The etch step *Zr + *OH + HI(g) → *Zr-I + H2O(g) (HI turning OH into H2O) on hydroxylated monoclinic ZrO2(-111) carrying 2.3 on-top (terminal) OH, 2.3 bridging OH and 2.3 H2O per square nanometre (simulation cell of 1.33 nm²) was studied in rev-vdW-DF2//r2SCAN+rVV10 (remark: not checked against measurements), where its ΔE (separated reactants → separated products) equals -0.47 eV, its E(adsorbed products) − E(separated reactants) equals -1.52 eV and its energy required to desorb the volatile reaction product equals 1.05 eV.
AlCl3 adsorbed on an Al/Ni-terminated NiAl(110) slab already carrying 2.4 dmap per nm² (1.64 nm² cell, dmap: 1-dimethylamino-2-propoxide) was studied in optB88-vdW//rev-vdW-DF2 (remark: the same calculation in rev-vdW-DF2 missed its lab check on clean surfaces; the layer has a lower arrangement that the search missed; the clean surface's cell may differ in width), where its coverage-induced change in adsorption energy from the clean surface (positive if weaker) equals -0.48 eV.
Within PBEsol ΔSCF on HSE06 geometries, an Al atom (bonded to 4 O at 1.70 to 1.89 Å; 2.9 Å from the defect's centre; 3.2 Å into the amorphous Al2O3 from the interface) at an O vacancy with added 2 H (charge +2; 0.4 Å into the amorphous Al2O3 from the interface) in a stack of amorphous SiO2 capped with amorphous Al2O3 (remark: atoms' shifts narrowly missed their lab check; one small model of the interface; includes a wider rearrangement of the stack; the frozen core made Al's shifts 12% off in test molecules) is found to have an Al 2p core-level shift with respect to the mean binding energy in the interior of a-Al2O3 without the defect of 1.41 eV, an Al 2p initial-state shift with respect to the average binding energy in the interior of the amorphous Al2O3 without the defect of 1.36 eV and a final-state relaxation component of the aluminum 2p photoemission shift from the average line inside the amorphous Al2O3 before the defect is introduced of 0.05 eV.
Within RPBE//rev-vdW-DF2, the reaction Ru(C6H6)(chd)* → Ru(chd)* + C6H6* on Ru(10-11) (chd: 1,3-cyclohexadiene) (remark: the path may rise further; only an estimate, as no saddle converged; further bonds break past the saddle) is found to have a reaction barrier measured from the adsorbed reactant of 1.07 eV and a transition-state energy relative to the gas-phase reactant of 0.93 eV.
Pt at the coincidence interface of Cu(111) with two sheets of graphene (substituting on the most compressed Cu site, one solute atom per 0.66 nm², matched at 12:13 surface cells, rotated by 16.1°, graphene strained by -1.5% and -1.5%) was studied in r2SCAN+rVV10 (remark: not checked against measurements; an idealized interface, with no sites tried inside the graphene), where its solute segregation energy, referenced to a substitutional site in bulk Cu (negative values favour segregation) equals 0.11 eV.
A magnesium dopant on a hafnium site paired with a tungsten dopant on a hafnium site (Mg_Hf–W_Hf) in monoclinic HfO2 (-1 charge state, S = 1/2, symmetry close to C1) was studied in PBEsol on HSE06 geometries, where its total spin-up minus spin-down population of the Hf atoms equals 0.06 electrons, its total spin-up minus spin-down population of the Mg atoms equals 0.00 electrons, its total spin-up minus spin-down population of the O atoms equals 0.25 electrons and its total spin-up minus spin-down population of the W atoms equals 0.69 electrons.
Within optB88-vdW//rev-vdW-DF2, the reaction Ni(CH2CHCH2)(Cp)* → Ni(CH2CHCH2)* + (Cp)* on Ni/Si-terminated NiSi(111) precovered with 2.6 N(CH3)2 per nm² (in-plane cell area 1.16 nm²) (remark: the same calculation in rev-vdW-DF2 missed its lab check on clean surfaces' barriers; the barrier may be too high, as the path starts above the reactants' lowest state; the layer rearranges into a higher form than its reference, and a lower one may exist; the clean surface was searched harder than the layer; it binds differently on the clean surface; the clean surface's value is doubtful) is found to have a TS energy shift, covered minus clean surface, gas-referenced of 0.97 eV.
Within TASK, a gallium dangling bond bonded to three N with Mg substituted for the gallium atom, near the interface of Si3N4 on the polar faces of Al0.25Ga0.75N (in Al0.25Ga0.75N, 0.6 Å from the metal-polar Al0.25Ga0.75N(0001)/Si3N4 interface (no. 1)) (remark: one site in one model; the defect moves or rebonds away from this site; the same calculation in HSE06 missed its lab check) is found to have a defect transition level (0/-2) above E_V of Al0.25Ga0.75N of 3.06 eV.
A Ga atom (bonded to 4 O; 3.73 Å from the defect) at interstitial H (charge +1; as a hydroxyl; nearest metals Ga at 2.2 Å, Ga at 2.4 Å, Ga at 2.7 Å, Ga at 2.7 Å and Ga at 2.8 Å) in amorphous InGaO_x (In/Ga = 1/2) was studied in LAK on r2SCAN geometries (remark: such values missed their lab check; a learned potential made the glass; includes a lasting rearrangement of the glass; the sign means little, as η is near 1), where its C_Q (e²qQ/h) of ⁷¹Ga equals -10.0 MHz.
Within HSE06 ΔSCF on r2SCAN geometries, Sc on Ga's site next to Sn on Ga's site in wurtzite GaN (space group P63mc) (charge +1, atom: N with 2 Ga at 1.95 to 1.96 Å, 1 Sn at 2.03 Å and 1 Sc at 2.10 Å, 2.0 Å from the defect) (remark: such values missed their lab check) is found to have a N 1s BE shift vs. pristine crystal of 0.48 eV.
gaseous Mo(vtms)(CO)4 (name: tetracarbonyl(vinyltrimethylsilane)molybdenum) was studied in ωB97M-V without VV10//ωB97X-D3(BJ) (remark: a structure keeps a stray imaginary mode), where its permanent dipole moment (PDM) equals 5.07 D.
The reaction Hf-O + HBr → Hf-Br + H-O of one molecule with one Hf-O bond in amorphous Hf2Si2O5N2 (at one 1.97 Å bond picked as typical, with the attacked Hf bonded to 4 O and 2 N, and the leaving O to 2 Hf at an angle of 132° to the bond) was studied in r2SCAN on r2SCAN+rVV10 geometries (remark: the same calculation in r2SCAN+rVV10 missed its lab check on reaction energies; a learned potential made the glass; other bonds change too; the search is unsure in glasses with a metal; the molecule falls apart with no barrier; the attacked bond doesn't fully break), where its reaction energy relative to the gas-phase molecule and the pristine glass (negative = exothermic) equals 1.35 eV.
Within DFT-r2SCAN, AlSb (F-43m) with Zn on 6.25% of the Al sites (1.1×10²¹ cm⁻³) (periodic array of neutral dopants, at the undoped r2SCAN+rVV10 lattice, no spin-orbit coupling) (remark: not checked against measurements) is found to have an energy of the VBM above the Fermi level for the undoped host at the same hole concentration, assuming rigid bands of 0.272 eV and a rigid-band density of states at the Fermi level of the undoped host at the same hole concentration of 6.2e+21 per eV per cm³.
Lanthanum diffusing by the vacancy mechanism in Ru2Al3 (space group I4/mmm, No. 139) (on the Ru sublattice, in a pair with one Ru vacancy) was studied in DFT-r2SCAN, where its net Bader charge of the La atom in the transition state equals 0.82 e, its μ(La) at the transition state equals 0 μB, its relaxation volume at the saddle point equals 25.7 Å3, its minimum La-Ru distance at the transition state equals 2.55 angstrom and its minimum La-Al distance at the transition state equals 2.71 angstrom.
Within r2SCAN+rVV10, the band of the bend of NH bonded to two Si (the higher in wavenumber of 2 such; one mode per cell) at the reacting site before the step N-H* + N-Hf(NH2)3* → (N)2Hf(NH2)2* + NH3 (earlier: HfCl4 binds at N-H and loses Cl as HCl, then NH3 replaces the grafted group's Cl with NH2, releasing HCl (three times)) on β-Si3N4(0001) with 6.0 NH2 and 6.0 NH per nm² (1.5 nm² cell) (remark: such values missed their lab check in r2SCAN+rVV10) is found to have a harmonic vibrational frequency of 1272 cm^-1 and a harmonic band position after H → D exchange of 1022 cm^-1.
Within DFT-HSE06, Mg_Hf defect near the interface between amorphous HfO2 and the amorphous SiO2 beneath it (interface 2, 0.2 Å into amorphous SiO2, O coordination 7, Fermi energy at the top of the a-HfO2 valence band, referenced to hcp Mg and hcp Hf) (remark: one site in one model; a hybrid's energy for a metal is a doubtful reference; not checked against measurements) is found to have an E_f (q = -1) of 7.97 eV.
Within r2SCAN+rVV10, As on Sb's site in BiSbTe3 (space group P2/m) (an ordered alloy) is found to have a QTAIM charge of the As atom with the defect in the 0 charge state of 0.22 e.
The etch step HBr(g) → Br (on 2 Zn) + H (on 1 O), with the surface's O-Zn formed, and F-Zn and O-Zn parted (HBr splitting its H-Br bond, starting over Zn and O) on fluorinated wurtzite ZnO(10-10), with 11.9 F per nm² (1.34 nm² cell) was studied in HSE06-D3(BJ)//r2SCAN+rVV10 (remark: not checked against measurements; other bonds change too; the surface is metastable, as it has a lower form), where its energy of the same dissociation from the separated reactants to its lowest product found, which may be bonded otherwise than in the equation equals -1.58 eV.
Within RPBE//rev-vdW-DF2, CH2CH2OH adsorbed on Ir(111) precovered with 1.9 (Cp) per nm² (1.61 nm² cell) (remark: the same calculation in rev-vdW-DF2 missed its lab check on clean surfaces; the layer has a lower arrangement that the search missed; the clean surface's cell may differ in width) is found to have a coverage-induced change in adsorption energy from the clean surface (positive if weaker) of 0.40 eV.
Within HSE06-D3(BJ) on r2SCAN+rVV10 geometries, a lone CO2 molecule on free-standing 2D h-BN with an 16-atom vacancy of four rings in a pyrene arrangement, the pore rim of 10 atoms each carrying one H (held in the shallow physisorption minimum on the upper side, the relaxed defect lacking up-down symmetry) is found to have a calculated band gap at Γ for a periodic sheet of 122 atoms of 5.72 eV.
Palladium at a substitutional site (Pd_C) in diamond (C) (q = +1, S = 1/2, approximately C_3v symmetry) was studied in DFT-HSE06, where its total spin-up minus spin-down population of the C atoms equals 0.80 electrons and its total spin-up minus spin-down population of the Pd atoms equals 0.20 electrons.
Within DFT-r2SCAN, an O atom (bonded to 2 In and 2 Ga; 2.52 Å from the defect) at an O vacancy holding one H (charge +1; as H on metal; the missing O was bonded to 1 In, 1 Ga and 1 Zn; nearest metals Ga at 1.7 Å, In at 2.0 Å, Zn at 3.2 Å, Ga at 3.2 Å and In at 3.7 Å) in amorphous oxide with a metal composition of In:Ga:Zn = 3:2:1 (remark: such values missed their lab check; a learned potential made the glass; includes a lasting rearrangement of the glass; the sign means little, as η is near 1) is found to have a ¹⁷O quadrupole coupling constant (C_Q) of 2.41 MHz and a quadrupolar asymmetry of 0.93.
A palladium dopant on a titanium site (Pd_Ti) in rutile (TiO2) (overall spin moment 1 μB when the defect charge is -1, 2 μB when it is -2) was studied in DFT-r2SCAN (remark: a lower electronic state was found; depends on the cell's size; such values missed their lab check), where its structural relaxation energy of the q = -1 state from the atomic positions of the q = -2 state equals 0.93 eV, its Huang–Rhys factor on the q = -1 potential energy surface, starting from the q = -2 structure equals 16, its effective phonon energy at charge -1, -1/-2 configuration coordinate equals 52 meV, its structural relaxation energy of the q = -2 state from the atomic positions of the q = -1 state equals 0.87 eV, its Huang–Rhys factor on the q = -2 potential energy surface, starting from the q = -1 structure equals 15 and its effective phonon energy at charge -2, -1/-2 configuration coordinate equals 49 meV.
Within binary-encounter-Bethe (BEB) theory on Hartree-Fock orbitals with an ωB97M-V threshold, gaseous RuO3F2 (name: difluorotrioxoruthenium) (remark: not checked against measurements; its ionization threshold is unsure; spin-contaminated) is found to have a total ionisation cross section σ_ion for 15 eV electrons of 0.0737 Å².
an interstitial O2 molecule in amorphous In-Ga-Zn oxide (In:Ga:Zn = 1:1:2) (at a site beside a void where it rests at charge 0 as a triplet O2 molecule, with O bonded to no metal, and O bonded to no metal, Fermi level at the conduction band minimum, against O2 gas) was studied in DFT-HSE06 (remark: a learned potential made the glass; not checked against measurements, and a related check on crystals missed; without dispersion; one site in one model; includes a lasting rearrangement of the glass), where its E_f (q = -1) equals 0.52 eV and its E_f (q = -2) equals 0.02 eV.
Within LAK ΔSCF on r2SCAN geometries, an O atom (of a hydroxyl; neighbours In at 2.17 Å (which has 6 O), In at 2.21 Å (5 O), In at 2.38 Å (6 O); H at 0.971 Å; 0.97 Å from the defect) at interstitial H (charge +1; as a hydroxyl; nearest metals In at 2.7 Å, In at 2.7 Å, In at 2.7 Å, In at 3.2 Å and In at 3.8 Å) in In2O3 with an amorphous structure (remark: a learned potential made the glass; the structure isn't a minimum in HSE06; without the cell's charged background, about 0.2 eV higher per unit of positive charge) is found to have a ΔBE(O 1s) relative to the O mean in the defect-free film of 2.20 eV.
Within transition-state theory with Eckart tunneling on ωB97M-V//ωB97X-D3(BJ), the gas-phase ligand exchange ScBr3 + SiF4 → ScBr2F + SiBrF3 (remark: not checked against measurements; part of the path wasn't followed, so the barrier may be higher) is found to have a log10 of the bimolecular rate constant in cm³/(molecule·s) at 100 °C (high-pressure limit) of -15.7, a log10 of the bimolecular rate constant in cm³/(molecule·s) at 200 °C (high-pressure limit) of -15.4, a log10 of the bimolecular rate constant in cm³/(molecule·s) at 300 °C (high-pressure limit) of -15.2 and a log10 of the bimolecular rate constant in cm³/(molecule·s) at 400 °C (high-pressure limit) of -15.0.
Within rev-vdW-DF2//r2SCAN+rVV10, the reaction C3H8(g) → CH(CH3)2* + H* (dissociative adsorption; CH(CH3)2 goes to the In atom and H to the N atom) at two bonded surface atoms (bare In and bare N) on bare InN(11-20) surface (A = 1.40 nm² per surface cell) (remark: r2SCAN+rVV10 missed its lab check on barriers; the saddle covers only part of the step) is found to have an activation energy with respect to the adsorbed reactant of 1.25 eV and a TS energy vs. separated reactants of 0.88 eV.
An ordered monolayer of the carboxylic acid C9H18O2 (R-COOH → RCOO* + ½ H2, R = octyl) on bare Pt(111) substrate (surface density 5 molecules per nm², 1 in each cell) was studied in rev-vdW-DF2 (remark: this kind of calculation missed its lab check; such tilts were far too large), where its cant angle of the chains from the surface normal equals 33 deg.
Within r2SCAN+rVV10 + spin-orbit coupling, Ni on W's site beside a vacancy of Se in free-standing monolayer 2H-WSe2 (remark: such values missed their lab check) is found to have a trap level E_t − E_v (+1/0) of -0.08 eV, a trap depth E_c − E_t (+1/0) of 1.49 eV, a (+1/0) transition level referenced to vacuum of -5.17 eV, a trap level E_t − E_v (0/−1) of 0.88 eV, a trap depth E_c − E_t (0/−1) of 0.54 eV and a (0/-1) transition level referenced to vacuum of -4.21 eV.
the aqueous oxidation of the SiH2-Si back bond at an edge site of an H-capped Si10 cluster modelling silicon (100), by H2O2 with F⁻ (extra explicit H2O: 3, etchant: 1 M and preassociated, oxidation: multistep) was studied in PBE0-D3(BJ)/SMD//B3LYP-D4 (remark: this method missed its lab check), where its ΔG_RC relative to isolated reactants (T = 25 °C) equals 21.3 kJ/mol, its ΔG_TS1 vs. isolated reactants (Si–O bond making plus 2 H transfers, T = 25 °C) equals 68.9 kJ/mol, its ΔG(INT) vs. separated reactants (adduct, 25 °C) equals 67.2 kJ/mol, its Gibbs free energy of TS2 (Si–O formation, Si–Si and O–O cleavage, H transfer) relative to the separated reactants at 25 °C equals 92.2 kJ/mol and its Gibbs free energy of the product complex relative to the separated reactants at 25 °C equals -427.7 kJ/mol.
A primary knock-on oxygen atom in InGaZnO4 (layered, ordered Ga/Zn sites, lattice constants b < a < c, 3 In + 1 Zn neighbours, 182 atoms, T = 0 K, PKA direction ≈3° from [100], 60° from the nearest bond direction, impact parameter 0.9 Å on the In atom 3.9 Å along the path, single run with E_PKA = 14.3 eV) was studied in r2SCAN molecular dynamics, where its minimum In–In pair separation r_min attained in the simulation box equals 3.07 angstrom, its minimum In–O pair separation r_min attained in the simulation box equals 1.86 angstrom, its minimum In–Zn pair separation r_min attained in the simulation box equals 3.19 angstrom, its minimum O–O pair separation r_min attained in the simulation box equals 1.33 angstrom, its minimum O–Zn pair separation r_min attained in the simulation box equals 1.71 angstrom and its minimum Zn–Zn pair separation r_min attained in the simulation box equals 3.00 angstrom.